Simulation summary

crystal, case, functional, remark, "core-level Mg 2p3/2 binding energy (from the vacuum level of the adsorbate-free surface, calibrated to one measured line) [eV]"
bare MgO(100), "surface Mg atom (bonded to 5 O, and to Cl of the adsorbate; 0.1 Å above the adsorbate-free surface's top heavy atom; one of 4 alike) beside intact adsorbed ZrCl4, coverage 0.71 per nm²", r2SCAN ΔSCF on r2SCAN+rVV10 geometries, "its lab check passed, but had no case like this; its calibration, in a metal, may not carry over; a bond of the surface opens", 54.05